Computed values

1. clean Mo(110), C atom (bonded to 3 C, and to Mo of the surface) of intact adsorbed (2,4-dimethylpentadienyl)(ethylcyclopentadienyl)ruthenium, adsorbate coverage of 0.89 per nm²: r2SCAN+rVV10 (remark: partly dissociated, with a bond stretched by over 18%) shortest C-C bond distance 1.50 Å, longest C–C bond length 1.52 Å, length of the C-Mo bond to the substrate 2.23 Å, height relative to the topmost heavy atom of the surface before adsorption 2.2 Å
2. bare GaAs(110), surface As atom (bonded to 3 Ga, and to W of the adsorbate; 0.3 Å below the adsorbate-free surface's top heavy atom) beside the adsorbed product of the step WF6 → WF5* + F*, coverage 0.74 per nm²: PBEsol ΔSCF on r2SCAN+rVV10 geometries (remark: its lab check passed, but had no case like this; the product may have lower forms; less sure, as electrons probably drifted into a level that the hole pulls down) As 3d5/2 BE shift from the substrate signal 0.24 eV